Simulation summary

r2SCAN meta-GGA run on orthorhombic Sc4Bi3Se [Cmmm], Cmmm-ordered finished: mean atomic volume = 25.5 A^3/atom
DFT-LDA run on cubic Ba2AsTaO6 [Fm-3m] finished: mean atomic volume = 13.7 A^3/atom